Calculated properties

Within DFT-r2SCAN, FeSc7W12O48 in P1 (remark: the magnetic order is undecided) is found to have a magnetic moment of 0.1 μB/atom.